Computed values

HSE06@PBE predicts that tetragonal MgZnS₂ (P4̄m2) has a calculated minimum direct band gap of 3.792 eV. PBEsol gives a two-dimensional structure of WMoTe₄ (+0.8% biaxial strain in its plane) a lowest Γ-point phonon frequency excluding acoustic modes (imaginary reported as negative) of 72.45 cm^-1. PBE predicts that Pb2TiHfO6 (Pmm2) has a calculated minimum direct band gap of 2.317 eV. PET-MAD-S 1.6 (machine-learned potential) predicts that rhombohedral LiBiF₆ (lithium hexafluorobismuthate) (R3̄) has a G_VRH of 21.24 GPa, an isotropic Young's modulus in the Voigt–Reuss–Hill (VRH) scheme of 47.49 GPa, an elastic stiffness c11 of 45.75 GPa, an elastic stiffness c12 of -3.62 GPa, an elastic stiffness c13 of 12.77 GPa and an elastic stiffness c33 of 59.35 GPa. PBEsol gives hexagonal TaMn₂ (P6₃/mmc) (-0.8% biaxial strain in the (0001) plane) (remark: without LO-TO splitting) a highest phonon wavenumber at q = 0 (without LO–TO splitting) of 331 cm^-1. LDA+U gives Bi2FeAlO6 (R3) (+3% uniaxial strain along [0001]) (remark: doubtful) a harmonic mean of the directional hole effective masses of 2.167 m_e. RPBE predicts that orthorhombic V₂TaNbO₈ (Imm2) (spins ferromagnetic) (remark: doubtful: it includes the strain energy of another functional's geometry) has a formation energy from the elements of -2.40 eV per atom. r2SCAN predicts that TaNbC2 (R-3m) (+3.6% biaxial strain in the (0001) plane) has a DOS near EF (about ±0.2 eV) of 0.341 states/eV per atom and an average band velocity magnitude at EF of 7.568 10⁵ m/s.